First-principles data

CoFeO2 (space group #123) by revPBE (remark: not the ground state) → magnetization M 1.75 Bohr magnetons per atom
(11-20)-oriented ordered Sn0.25Ge0.75 surface (space group #160), film thickness: 4.2 Å, termination: H by r2SCAN+D3(BJ)-ATM → electron affinity (EA) 3.29 eV
BiMnSbTe4 (space group #160), free-standing 2D crystal, 2-layer slab by r2SCAN+rVV10 → VBM depth below vacuum 4.53 eV
LiGaSe2 (space group R3m), (11-20) surface, 10.1 Å film by optB88-vdW (remark: doubtful: it includes the strain energy of another functional's geometry) → specific surface energy 0.41 J/m²